| Compound | Case | Functional | Remark | Initial-state contribution to the In 1s binding energy shift from the average over In atoms in the defect-free film [eV] | Defect-induced initial-state shift in the In 1s binding energy of the same atom [eV] |
|---|---|---|---|---|---|
| a-InGaO (In:Ga = 3:1) | In atom (bonded to 6 O; to 7 O without the defect; 3.25 Å from the defect) at an O vacancy with one H 3.7 Å away (charge -1; as H on metal; the missing O was bonded to 2 In and 1 Ga; the metals nearest to the vacant site are In at 2.0 Å, In at 2.0 Å, In at 3.4 Å, In at 3.4 Å and In at 3.5 Å) | r²SCAN | not checked against measurements; a learned potential made the glass; metals trap two of the electrons, and in HSE06 such forms are almost never as stable as charge +1; without the cell's charged background, about 0.2 eV higher per unit of positive charge; with the core hole its sign may differ | 0.05 | -0.08 |
| a-InGaO (In:Ga = 2:1) | In atom (bonded to 6 O; 3.86 Å from the defect) at interstitial H (charge -1; as a hydroxyl; nearest metals In at 2.5 Å, In at 2.6 Å, In at 2.7 Å, Ga at 2.8 Å and Ga at 3.1 Å) | r²SCAN | not checked against measurements; a learned potential made the glass; metals trap two of the electrons, and in HSE06 such forms are almost never as stable as charge +1; includes a lasting rearrangement of the glass; without the cell's charged background, about 0.2 eV higher per unit of positive charge; with the core hole its sign may differ | 0.28 | 0.10 |
| In-Ga-Zn oxide (amorphous, 3:1:1 metal atomic ratio) | In atom (bonded to 6 O; 3.95 Å from the defect) at an O vacancy with one H 2.7 Å away (charge -1; as H on metal; the missing O was bonded to 2 In and 1 Ga; the metals nearest to the vacant site are In at 1.5 Å, Ga at 1.7 Å, In at 2.9 Å, Zn at 3.2 Å and In at 3.3 Å) | r²SCAN | not checked against measurements; a learned potential made the glass; metals trap two of the electrons, and in HSE06 such forms are almost never as stable as charge +1; includes a lasting rearrangement of the glass; without the cell's charged background, about 0.2 eV higher per unit of positive charge; with the core hole its sign may differ | 0.39 | -0.06 |
| In-Ga-Zn oxide (amorphous, 3:2:1 metal atomic ratio) | In atom (bonded to 5 O; 3.53 Å from the defect) at an O vacancy (charge +2; the missing O was bonded to 1 In and 2 Ga; nearest metals Ga at 1.7 Å, In at 2.4 Å, Ga at 2.9 Å, Ga at 3.0 Å and In at 3.4 Å) | r²SCAN | not checked against measurements; a learned potential made the glass; includes a lasting rearrangement of the glass; without the cell's charged background, about 0.2 eV higher per unit of positive charge; with the core hole its sign may differ | 0.24 | 0.01 |